DFT results

monoclinic Sb<sub>2</sub>Se<sub>3</sub> (C2/m, no. 12), self-localized hole / r²SCAN+rVV10 (remark: no self-trapped carrier was found) / trapping energy: 0.00 eV
monoclinic K<sub>2</sub>Co(CO<sub>3</sub>)<sub>2</sub>·4H<sub>2</sub>O(10-2) (P2<sub>1</sub>/c, no. 14), H-terminated, with K beneath, from the bulk band edges / r²SCAN+U+rVV10 / electron affinity: 1.1 eV
β-VO(SO<sub>4</sub>) (Pnma, no. 62), (100) facet, terminated by O (out of O<sub>3</sub>S), with O, V, O<sub>2</sub>S (out of O<sub>3</sub>S), O, O and O<sub>3</sub>S beneath, from the bulk band edges / r²SCAN+U / electron affinity: 7.2 eV
diamond cubic Si (Fd-3m), Ge on Si's site next to interstitial Si / r²SCAN / metastable transition level above valence band (+2/+1): 0.44 eV / metastable transition level above valence band (+1/0): 0.44 eV
YTi2Ga4 (I4/mmm), neutral Ga vacancy, Ga-rich / r²SCAN / defect formation energy: 2.1 eV
α-Si<sub>3</sub>N<sub>4</sub> (P31c, no. 159), nitrogen-on-silicon antisite, 6c site at fractional coordinates (0.08, 0.51, 0), growth optimized for forming this defect / r²SCAN with HSE06 band edges (remark: further charges may be stable) / formation energy with Fermi level at valence band top (charge +1): 8.22 eV / formation energy with Fermi level at valence band top (charge 0): 9.44 eV / formation energy with Fermi level at valence band top (charge -1): 12.61 eV / formation energy with Fermi level at valence band top (charge -2): 16.18 eV / formation energy with Fermi level at valence band top (charge -3): 20.36 eV
cubic Ag<sub>3</sub>Sn<sub>2</sub>Ge<sub>3</sub>P<sub>6</sub>(110) (I-43m, no. 217), terminated by 2 Ag, with Ge<sub>2</sub>P<sub>3</sub> beneath, from the bulk band edges / HSE / electron affinity: 4.2 eV
rhombohedral Ti(SeO<sub>3</sub>)<sub>2</sub> (R3, no. 146) / r²SCAN+rVV10 / nearest neighbours (Se–O): 1.70 Å / nearest neighbours (Ti–O): 1.95 Å
hexagonal YInO<sub>3</sub> (P6<sub>3</sub>cm, no. 185), indium vacancy / HSE / transition level above valence band (+3/+1): 0.87 eV / transition level below conduction band (+3/+1): 2.72 eV / transition level above valence band (+1/0): 1.20 eV / transition level below conduction band (+1/0): 2.38 eV / transition level above valence band (0/-1): 1.72 eV / transition level below conduction band (0/-1): 1.87 eV
tetragonal Zn<sub>3</sub>BeSe<sub>4</sub> (I-42m, no. 121), beryllium-site lithium, in the growth limit that most favours this defect / r²SCAN with HSE06 band edges / formation energy with Fermi level at valence band top (charge 0): 1.17 eV / formation energy with Fermi level at valence band top (charge -1): 1.36 eV
wolframite-type ScTaO<sub>4</sub>, scandium self-interstitial / r²SCAN with HSE06 band edges / emission width at 300 K (hole capture at charge +2): 0.53 eV
orthorhombic BiMg<sub>2</sub>O<sub>2</sub>(PO<sub>4</sub>) (Pnma, no. 62), oxygen-site fluorine, Wyckoff 8d, x = 0.0, y = 0.5, z = 0.83 / r²SCAN with HSE06 band edges / zero phonon line (hole capture at charge -1): 3.66 eV / relaxation energy (hole capture at charge -1): 1.41 eV / mean phonon energy (hole capture at charge -1): 39 meV / classical barrier to nonradiative capture (hole capture at charge -1): 0.90 eV / emission peak if radiative (hole capture at charge -1): 2.25 eV / emission width at 300 K (hole capture at charge -1): 0.69 eV
orthorhombic BaMnO(BO<sub>3</sub>) (Pnma, no. 62), (100) facet, terminated by a half layer of O, with B beneath, from the bulk band edges / r²SCAN+U / ionization potential: 5.5 eV
TaMoS4 (Pm) / HSE / calculated layer band gap: 0.69 eV
6H-ZnSe(11-20), ZnSe-terminated, with ZnSe beneath, from the bulk band edges / HSE / electron affinity: 3.9 eV [observed: ZnSe (F-43m): electron affinity 4.09 eV (approximate value)]
hexagonal Ba(BF<sub>4</sub>)<sub>3</sub>(10-10) (P6<sub>3</sub>/m, no. 176), terminated by F (out of 3 F), with F beneath / r²SCAN (remark: The work function lies outside the usual range, so it may be wrong) / work function: 9.4 eV